Compound & Space group & System & Functional & Result \\
\hline
MgCd2Hg2Te5 & Imm2 & (010) surface, 6.9 Å film & optB88-vdW & calculated direct gap E$_g$,dir 1.308 eV \\
Sc5Rh2Au & Fmmm & neutral Au interstitial, 32-atom cell & HSE06 & DOS within ~0.4 eV of E$_F$ 0.599 states/eV per atom \\
Nb2NiSi2 & C2/m & - & GGA-PBEsol & calculated band gap 0.0 eV \\
Rb$_4$I$_7$Cl & Amm2 & - & LDA & volume 42 Å3/atom \\
TaNb2Si2Ge4 & P1 & - & PET-OMAD-S (machine-learned potential) & volume 15 Å3/atom \\
ZnMgSr & P$\bar{6}$m2 & - & MS1 & DOS within ~0.4 eV of E$_F$ 0.714 states/eV per atom \\
Ni$_4$PtZr & F$\bar{4}$3m & - & HSE06 & ν (Hill average) 0.304; polycrystalline P-wave velocity 5.499 km s⁻¹; S-wave velocity of the polycrystalline material 2.918 km s⁻¹; Debye temperature from elastic constants 416.9 K \\
IrRuZrSc (110) surface & F$\bar{4}$3m & d$_{slab}$ = 11.4 Å & r2SCAN+SOC & surface energy γ 2.2 J/m^2 \\